Computed values

calcium gallium oxide (CaGa$_4$O$_7$) in C2/c, substitutional arsenic on the oxygen site (site 3 of 4), 1 in 14 / WC / net spin moment of the cell: 1 μB / largest spin moment on one atom: 0.284 μB